Calculated properties

Calculations on Pt2NiAl3 (space group R3m) with r2SCAN yield a lattice parameter a of 4.046 Å and a lattice constant c of 20.89 Å.